DFT results

Within B3LYP-D4/C-PCM with 12 explicit outer waters, PdCl2(OH)(H2O)⁻ (aq) (square-planar configuration, multiplicity 1) is found to have an average Pd–Cl bond length of 2.367 angstrom, a mean Pd–OH bond distance of 1.992 angstrom, a mean Pd–O(H2O) bond length of 2.081 angstrom, a number of hydrogen bonds donated to outer-sphere water molecules of 3 and a number of hydrogen bonds accepted from outer-sphere water molecules of 8.